{"formula": "thermal ALD of Ru on Ru(0001) from Ru(acac)2(CO)2, then Al(CH3)3", "case": "doses: 10 Pa for 2 s then 100 Pa for 10 s, with 5 s purges, acac: acetylacetonate", "xc": "a mean-field microkinetic model on r2SCAN+rVV10//rev-vdW-DF2 (worse than guessing on published processes)", "remark": "this model missed its lab check; the model has no sink for the precursor's carbon, so any that stays limits growth; the cycles deposit an excess of the co-reactant's metal, with solid C favoured; the co-reactant alone keeps depositing its own metal", "net Ru atom uptake per ALD cycle at 400 °C [atoms/nm²]": 0.00}